compound & symmetry & case & theory & remark & result \\
\hline
1T-TiS$_{2}$ & - & - & optPBE-vdW & - & D(E) averaged from about 0.4 eV below to about 0.4 eV above E$_{F}$ 0.230 states/eV per atom \\
RuPt$_{2}$NiAl$_{4}$ & I4/mmm, #139 & - & DFT (LDA) & - & D(E) averaged from about 0.4 eV below to about 0.4 eV above E$_{F}$ 0.344 states/eV per atom \\
Hf$_{3}$O & P6$_{3}$22, #182 & - & DFT-r2SCAN & - & D(E) averaged from about 0.4 eV below to about 0.4 eV above E$_{F}$ 0.504 states/eV per atom \\
Nb$_{2}$W$_{3}$MoC$_{6}$ & Pmm2, #25 & phosphorus atom occupying a carbon lattice site (PC) (site 4 of 6), with 8.33% phosphorus & DFT-HSE06 & - & D(E) averaged from about 0.4 eV below to about 0.4 eV above E$_{F}$ 0.323 states/eV per atom \\
La$_{2}$Zn$_{4}$GaAl$_{3}$ & C222, #21 & - & DFT-PBEsol & - & D(E) averaged from about 0.4 eV below to about 0.4 eV above E$_{F}$ 0.309 states/eV per atom \\
ZrTa$_{3}$Nb$_{4}$ & P4/mmm, #123 & neutral vacancy on the zirconium sublattice (VZr), 32-atom host supercell & BEEF-vdW & - & D(E) averaged from about 0.4 eV below to about 0.4 eV above E$_{F}$ 1.300 states/eV per atom \\
Y$_{2}$PtAl & P4/mmm, #123 & - & DFT-HSE06 & - & D(E) averaged from about 0.4 eV below to about 0.4 eV above E$_{F}$ 0.359 states/eV per atom \\
BaTi$_{4}$S$_{8}$ & R-3m, #166 & selenium atom occupying a sulfur lattice site (SeS) (site 1 of 2), with 3.12% selenium & DFT-PBEsol & - & D(E) averaged from about 0.4 eV below to about 0.4 eV above E$_{F}$ 0.464 states/eV per atom \\
Fe$_{4}$RhPt & F-43m, #216 & neutral iron on the platinum site (FePt), 24-atom host supercell & DFT-HSE06 & - & D(E) averaged from about 0.4 eV below to about 0.4 eV above E$_{F}$ 0.391 states/eV per atom; spin polarization P close to the Fermi level -43.68 %; total magnetic moment per cell 54.42 Bohr magnetons; largest on-site spin moment 3.483 Bohr magnetons \\
Ta$_{2}$MoAlN$_{2}$ & P2$_{1}$/m, #11 & tungsten atom occupying a tantalum lattice site (WTa) (site 1 of 2), 1 of 8 replaced & rev-vdW-DF2 & - & D(E) averaged from about 0.4 eV below to about 0.4 eV above E$_{F}$ 0.399 states/eV per atom \\
Hf$_{3}$ZrN & Pm-3m, #221 & - & vdW-DF-C09 & - & D(E) averaged from about 0.4 eV below to about 0.4 eV above E$_{F}$ 0.828 states/eV per atom \\
Y$_{3}$Ir$_{2}$In$_{4}$ & P-6, #174 & gold atom occupying an iridium lattice site (AuIr) (next to 3 In and 6 Y), with 8.33% gold & DFT-r2SCAN & - & D(E) averaged from about 0.4 eV below to about 0.4 eV above E$_{F}$ 0.522 states/eV per atom \\
La$_{2}$Cu$_{2}$P$_{3}$ & P-1, #2 & neutral vacancy on the lanthanum sublattice (VLa) (10-fold site), 28-atom host supercell & MS1 & - & D(E) averaged from about 0.4 eV below to about 0.4 eV above E$_{F}$ 0.425 states/eV per atom \\
Ca$_{2}$Cu$_{2}$AsSb & P-6m2, #187 & neutral arsenic interstitial (As$_{\mathrm{i}}$), 24-atom host supercell & DFT-HSE06 & - & D(E) averaged from about 0.4 eV below to about 0.4 eV above E$_{F}$ 0.217 states/eV per atom \\
Ru3Rh2Co5 & P3m1 & Ga substituting for Co (site 5 of 5), 20% Ga & DFT-PBEsol & doubtful & D(E) averaged from about 0.4 eV below to about 0.4 eV above E$_{F}$ 1.171 states/eV per atom; total magnetic moment per cell 5.073 Bohr magnetons \\
CaLa$_{3}$Se$_{4}$ & Cmmm, #65 & - & r2SCAN+D3(BJ) & - & D(E) averaged from about 0.4 eV below to about 0.4 eV above E$_{F}$ 0.511 states/eV per atom \\
Ca$_{2}$Pt$_{4}$AgGa$_{3}$ & P-4m2, #115 & - & DFT-r2SCAN & - & D(E) averaged from about 0.4 eV below to about 0.4 eV above E$_{F}$ 0.350 states/eV per atom \\
Pt$_{4}$Mg$_{5}$Ga & C2/m, #12 & - & SG4 & - & D(E) averaged from about 0.4 eV below to about 0.4 eV above E$_{F}$ 0.413 states/eV per atom \\
Ta2WMoSe8 & P1 & S substituting for Se (site 7 of 8), 1 in 16 & rVV10 & - & D(E) averaged from about 0.4 eV below to about 0.4 eV above E$_{F}$ 0.513 states/eV per atom \\
BaRh$_{2}$Sb & R-3m, #166 & silicon atom occupying an antimony lattice site (SiSb), 1 of 8 replaced & DFT-r2SCAN & - & D(E) averaged from about 0.4 eV below to about 0.4 eV above E$_{F}$ 0.466 states/eV per atom \\
Mo$_{2}$Ir$_{3}$Rh$_{3}$ & P-6m2, #187 & neutral molybdenum on the iridium site (MoIr), 24-atom host supercell & rev-vdW-DF2 & - & D(E) averaged from about 0.4 eV below to about 0.4 eV above E$_{F}$ 0.677 states/eV per atom \\
Cu3Au-type Ni$_{3}$Sn & - & germanium atom occupying a tin lattice site (GeSn), 1 of 8 replaced & TM & - & D(E) averaged from about 0.4 eV below to about 0.4 eV above E$_{F}$ 0.800 states/eV per atom \\
LaCu$_{2}$SnSb & Cmme, #67 & zinc atom occupying a copper lattice site (ZnCu) (5-fold site), 1 of 12 replaced & DFT-HSE06 & - & D(E) averaged from about 0.4 eV below to about 0.4 eV above E$_{F}$ 0.176 states/eV per atom \\
TiNb$_{2}$Mo$_{5}$ & I4/mmm, #139 & hafnium atom occupying a titanium lattice site (HfTi), 1 of 4 replaced & r2SCAN+SOC & - & D(E) averaged from about 0.4 eV below to about 0.4 eV above E$_{F}$ 0.755 states/eV per atom \\